Simulation summary

[r2SCAN] amorphous multicomponent oxide with In, Ga and Zn cations in a mole ratio of 3:2:1, O atom (bonded to 2 In, 1 Ga and 1 Zn at 1.88 to 2.65 Å), defect-free, quenched sample 6 (remark: such values missed their lab check; a learned potential made the glass): quadrupole coupling C_Q of ¹⁷O = 4.55 MHz, field-gradient asymmetry η = 0.52
[G0W0@ωB97X-D3(BJ)//ωB97X-D3(BJ)] gaseous GaH3(py), name: trihydrido(pyridine)gallium: binding energy of occupied level 1 (counted from the highest, with levels of like energy grouped) = 9.7 eV
[r2SCAN] chromium impurity at the (20-21)[1-210] symmetric tilt boundary in hexagonal close-packed ruthenium, one solute atom per 0.72 nm² (remark: not checked against measurements; the host has moments that may be an artifact): free-surface segregation energy from a substitutional site in bulk Ru (negative if bound) (solute at its most stable site on either fracture surface) = -0.42 eV
[optB88-vdW//rev-vdW-DF2] scission of surface-bound CCCHCO into surface-bound CHCC and CO on Ir(100) (remark: the same calculation in rev-vdW-DF2 missed its lab check): activation barrier from the adsorbed reactant = 0.80 eV
[r2SCAN] amorphous In-Ga-Zn oxide (In:Ga:Zn = 1:1:2), Zn atom (bonded to 5 O at 2.01 to 2.28 Å), defect-free, quenched sample 8 (remark: such values missed their lab check; a learned potential made the glass): quadrupole coupling C_Q of ⁶⁷Zn = 8.2 MHz, field-gradient asymmetry η = 0.39
[PBE0-D3(BJ)//ωB97X-D3(BJ) (ωB97X-V for some structures)] gas-phase protolysis Ru(CH3)Cp(CO)2 + HCl → Ru(CH3)Cl(CO)2 + CpH (remark: the same calculation in ωB97M-V missed its lab check on activation energies; part of the path wasn't followed, so the barrier may be higher): activation enthalpy at 298 K (from separated reactants, singlet path) = 113.9 kJ/mol
[PBEsol on HSE06 geometries] wurtzite AlN [P63mc], Pt on Al's site, charge -1, spin 1, about Cs symmetry, nucleus: Pt with 4 N at 2.11 to 2.17 Å, part of the defect and with the most spin (remark: transition-metal guests' couplings missed their lab check; the orbital term is left out, and may be large): axial ¹⁹⁵Pt hyperfine coupling b (A∥ = a + 2b) = -85.0 MHz
[r2SCAN + transition-state theory with r2SCAN vibrations] CuAl [No. 12], 0.2 at.% excess Al, cell with β = 125° (remark: this method missed its lab check on diffusion in compounds; leaves out a mechanism that could be faster; a lower path may exist): activation volume of the net-transport (not tracer) diffusivity of whole formula units (along a) = 0.00 atomic volumes
[r2SCAN+rVV10] short-circuited TiN(111)/Hf0.5Zr0.5O2(001)/TiN(111) capacitor with a polar Pca2_1 film and Ti-terminated electrodes, 8 cation planes thick, ordered alloy, rock-salt TiN strained to fit the film, abrupt single-domain model, polarization counted from cubic fluorite, polarized from bottom to top, with one O vacancy between cation planes 5 and 6 from the bottom, on a site that is threefold in the bulk, one per 79 Å², neutral cell (remark: not checked against measurements; the film became distorted at an interface): distance from the emptied site to the nearest Zr (after relaxation) = 2.03 Å, distance from the emptied site to the nearest O (after relaxation) = 2.44 Å, distance from the emptied site to the nearest Hf (after relaxation) = 2.17 Å
[HSE06 on r2SCAN geometries] In2O3 (amorphous), O atom (bonded to 4 In; 3.75 Å from the defect) at interstitial H (charge -1; as H on metal; nearest metals In at 1.9 Å, In at 2.0 Å, In at 2.9 Å, In at 3.3 Å and In at 3.4 Å) (remark: such values missed their lab check; a learned potential made the glass; the structure isn't a minimum in HSE06; usually not the lowest form at this charge): quadrupole coupling C_Q of ¹⁷O = 2.08 MHz
[ωB97X-D3(BJ)] gas-phase conversion of AlFI2 to AlI3 via protonolysis by HI with release of HF: Al-I distance (new bond in the first product) = 2.43 Å, Al-I Mayer bond order (new bond in the first product) = 1.29, Hirshfeld charge on the Al in the first product = 0.35 e, H-F distance (new bond in the second product) = 0.93 Å, H-F Mayer bond order (new bond in the second product) = 0.97
[DD-RSH-CAM] inverse spinel Zn2SnO4 [No. 91], Ga_Sn defect: distance from the Ga atom to its nearest neighbour, O (charge +1) = 1.90 Å, displacement of the Ga atom from the lattice site (charge +1) = 0.28 Å, distance from the Ga atom to its nearest neighbour, O (charge -1) = 1.95 Å, displacement of the Ga atom from the lattice site (charge -1) = 0.02 Å
[r2SCAN+rVV10] isolated Co adatom on Cu(111) whose top layer contains Ag at a fraction of 1/4 (remark: the added element's arrangement is assumed): distance to the nearest Cu atom (at the easiest hop's saddle) = 2.22 Å, height above the clean surface's outermost atom (at the easiest hop's saddle) = 1.55 Å, Bader charge (at the easiest hop's saddle) = 0.24 e, magnitude of its Hirshfeld spin moment (at the easiest hop's saddle) = 2.11 μB
[r2SCAN] non-crystalline In-Zn oxide of metal composition In:Zn = 5:1, In atom (bonded to 5 O at 2.09 to 2.20 Å), defect-free, quenched sample 5 (remark: such values missed their lab check, which had only other elements; a learned potential made the glass): quadrupole coupling C_Q of ¹¹⁵In = 102 MHz, field-gradient asymmetry η = 0.77
[optB88-vdW//rev-vdW-DF2] the reaction Si2H6* → SiH3SiH2* + H* on Si-terminated C54-TiSi2(111) precovered with 15.4 F per nm², 1.36 nm² cell (remark: the same calculation in rev-vdW-DF2 missed its lab check on clean surfaces' barriers; the surface itself rearranges; the layer rearranges into a lower form than its reference; it may split as it lands; the layer has a lower arrangement that the search missed; counts from the reactant's rearranged layer; the top may be too high, as its layer is in a higher form than the reactant's; may include a further rebuilding of the surface): activation barrier from the adsorbed reactant = 1.64 eV
[transition-state theory on r2SCAN+rVV10] otherwise clean (110)-oriented InAs surface, reaction AsH3(g) + CH3* → AsH2* + CH4(g) (exchange with a surface group; the molecule's H atom bonds to the surface group's C atom, and the rest of the molecule stays on the surface) at a surface In atom, a neighbouring As bears H, 1.57 nm² cell (remark: not checked against measurements): log10 of the rate of crossing the barrier in s⁻¹ (from the gas at 1 Torr, per free site, 400 °C) = -0.3, log10 of the rate of crossing the barrier in s⁻¹ (from the gas at 1 Torr, per free site, 550 °C) = 0.2, log10 of the rate of crossing the barrier in s⁻¹ (from the gas at 1 Torr, per free site, 700 °C) = 0.5, log10 of the rate constant of crossing the barrier in s⁻¹ (from the adsorbed state, 400 °C) = 5.3, log10 of the rate constant of crossing the barrier in s⁻¹ (from the adsorbed state, 550 °C) = 6.4, log10 of the rate constant of crossing the barrier in s⁻¹ (from the adsorbed state, 700 °C) = 7.1
[HSE06] C [No. 227], Ru_C defect, charge +1, spin 1/2, about D2d symmetry, nucleus: C with 4 C at 1.54 to 1.56 Å, 2.97 Å from the atom with the most spin, mean of 4 alike: isotropic ¹³C hyperfine coupling a = -1.26 MHz, axial ¹³C hyperfine coupling b (A∥ = a + 2b) = 0.74 MHz, net spin on the atom (in its Voronoi cell) = 0.000 electrons, net p spin on the atom (in its PAW sphere) = -0.001 electrons
[DD-PBE0 on HSE06 geometries] GaN, Zn_Ga–Mn_Ga center, charge -1, spin 2, about Cs symmetry, nucleus: N with 1 Mn at 1.89 Å, 2 Ga at 1.91 Å and 1 Zn at 2.09 Å, 1.89 Å from the atom with the most spin (remark: the sign means little, as η is near 1): quadrupole coupling eQVzz/h of ¹⁴N = 1.03 MHz
[HSE06] zinc-blende SiGe [F-43m], vacancy of Si next to interstitial H, an ordered alloy, net spin 1 μB at charge 0 and 2 μB at charge -1 (remark: the spin is unsure; such barriers missed their lab check, and real ones can be far lower): classical capture barrier from the configuration-coordinate curves (electron capture at charge 0) = 0.52 eV, Marcus capture barrier (electron capture at charge 0) = 0.40 eV, Marcus capture barrier (hole capture at charge -1) = 0.14 eV
[RPBE//r2SCAN+rVV10] SnF4 bulk phase [I4/mmm], etch reaction SnF4(s) + 2 Hdmae(g) → SnF2(dmae)2(g) + 2 HF(g) (dmae = 2-dimethylaminoethoxide) (remark: only r2SCAN+rVV10 has a lab check's verdict): overall reaction energy per atom removed = 0.09 eV
[HSE06 on r2SCAN geometries] amorphous In-Ga-Zn oxide (In:Ga:Zn = 2:1:2), O atom (bonded to 1 In and 2 Zn; 3.78 Å from the defect) at an O vacancy with one H 3.5 Å away (charge -1; as H on metal; the missing O was bonded to 2 In and 1 Zn; the metals nearest to the vacant site are In at 1.6 Å, Zn at 1.7 Å, Zn at 1.8 Å, In at 3.6 Å and Zn at 4.0 Å) (remark: such values missed their lab check; a learned potential made the glass; metals trap two of the electrons, and in HSE06 such forms are almost never as stable as charge +1): quadrupole coupling C_Q of ¹⁷O = 5.08 MHz
[r2SCAN-D4//ωB97X-D3(BJ)] the gas-phase protolysis Mo(CH3O)2Cl2 + CH3OH → Mo(CH3O)3Cl + HCl (remark: the same calculation in ωB97M-V missed its lab check on transition metals' reaction enthalpies): reaction enthalpy at 298 K = 22.4 kJ/mol
[RPBE//r2SCAN+rVV10] initially clean rutile TiO2(110) with 5.2 adsorbed HBr molecules per nm², reaction HBr(g) → HBr(surface, split or whole), 1.15 nm² cell (remark: not checked against measurements; a rebuilt layer, which a real surface needn't reach; sensitive to the slab's thickness): mean reaction energy (from zero up to this coverage) = -0.18 eV, mean reaction energy (from 3.5 per nm² up to this coverage) = 0.40 eV
[ωB97M-V/C-PCM//B3LYP-D4] reaction HF + SiH3(NH2) → SiH2F(NH2) + H2 in aqueous solution, undissociated molecules at 1 mol/L in pure water, no explicit solvent (remark: checked against only a few measurements): Gibbs energy of reaction at 25 °C = -125.6 kJ/mol
[DD-RSH-CAM] 2H-MoSe2 [No. 194], Li_Mo defect: zero phonon line (hole capture at charge -2) = 0.83 eV, relaxation energy (hole capture at charge -2) = 0.04 eV, emission peak if radiative (hole capture at charge -2) = 0.78 eV, emission width at 300 K (hole capture at charge -2) = 0.11 eV
[r2SCAN] Sc [P63/mmc], (01-12) surface, 15.4 Å slab, relaxed in the 1×1 cell, cut between atomic planes 1.29 Å apart, for the Sc atom 1.90 Å below the outermost atom (remark: a lower, probably false magnetic state was set aside): outward displacement from the bulk site = -0.16 Å, lateral displacement from the bulk site = 0.01 Å, shortest Sc-Sc distance = 3.149 Å
[transition-state theory on rev-vdW-DF2//r2SCAN+rVV10] (101) face of α-cristobalite (SiO2) bearing 4.9 single silanols (≡Si–OH) per square nanometre, reaction O-SnBr3* + NH3 → O-SnBr2(NH2)* + HBr (co-reactant's ligand exchange; following O-H* + SnBr4 → O-SnBr3* + HBr; the grafted Sn is bonded to one O of the surface), 1.63 nm² cell (remark: r2SCAN+rVV10 missed its lab check on barriers; the products lie above the transition state): log10 of the rate of crossing the barrier in s⁻¹ (from the gas at 1 Torr, per free site, 200 °C) = -0.5, log10 of the rate of crossing the barrier in s⁻¹ (from the gas at 1 Torr, per free site, 300 °C) = -0.3, log10 of the rate of crossing the barrier in s⁻¹ (from the gas at 1 Torr, per free site, 400 °C) = -0.1, log10 of the rate constant of crossing the barrier in s⁻¹ (from the adsorbed state, 100 °C) = -3.3, log10 of the rate constant of crossing the barrier in s⁻¹ (from the adsorbed state, 200 °C) = 0.0, log10 of the rate constant of crossing the barrier in s⁻¹ (from the adsorbed state, 300 °C) = 2.2
[PBEsol] one Bi atom adsorbed on the bare (0001) surface of α-Al2O3 (remark: the same calculation in r2SCAN+rVV10 missed its lab check on metal adatoms): adsorption energy from the free atom (negative if bound) = -1.000 eV
[LAK ΔSCF on r2SCAN geometries] amorphous multicomponent oxide with In, Ga and Zn cations in a mole ratio of 1:1:4, Zn atom (neighbours O at 1.85, 1.86 and 2.01 Å; nearest metal Zn at 2.86 Å; 2.15 Å from the defect) at an O vacancy (charge +2; the missing O was bonded to 1 In and 3 Zn; nearest metals Zn at 1.8 Å, Zn at 2.0 Å, Zn at 2.2 Å, In at 2.4 Å and Ga at 3.5 Å) (remark: not checked against measurements; a learned potential made the glass; without the cell's charged background, about 0.2 eV higher per unit of positive charge): core-level Zn 2p binding-energy shift (relative to its element's mean in the defect-free film) = 0.65 eV
[r2SCAN] HfSiO4 [I41/amd], F on O's site next to a vacancy of Hf, charge -3: Bader charge of O (one atom 2.4 Å from the defect's centre) = -1.44 e, Bader charge of O (mean over 4 atoms 2.5 Å from the defect's centre) = -1.46 e, Bader charge of Si (one atom 2.6 Å from the defect's centre) = 3.19 e, Bader charge of Hf (one atom 2.9 Å from the defect's centre) = 2.72 e, Bader charge of Si (one atom 2.9 Å from the defect's centre) = 3.19 e, Bader charge of O (one atom 3.2 Å from the defect's centre) = -1.44 e
[r2SCAN-D4/SMD//B3LYP-D4] aqueous cleavage of the Ge-Si bond of GeH2-Si on an edge of a ten-atom cage cut from silicon and capped with H, as on a (100) face, with Si elsewhere (a cluster model of SiGe) by OH⁻, 3 further explicit waters, etchant at 1 mol/L, direct path with no adduct (remark: this method missed its lab check): Gibbs energy of the reactant complex relative to the separated reactants (25 °C) = 30.0 kJ/mol, Gibbs energy of the intermediate relative to the separated reactants (with the bond broken and a new group on the center, 25 °C) = 85.5 kJ/mol, Gibbs energy of the second transition state relative to the separated reactants (H transfer, 25 °C) = 98.9 kJ/mol, Gibbs energy of the product complex relative to the separated reactants (25 °C) = 47.3 kJ/mol
[r2SCAN+rVV10] OH on the bare 4H-SiC(11-20) surface, coverage 0.93 per nm², intact: net Bader charge on the adsorbate = -0.85 e, vacuum level shift on adsorption = 0.05 eV, magnitude of the adsorbate's Hirshfeld spin moment = 0.00 μB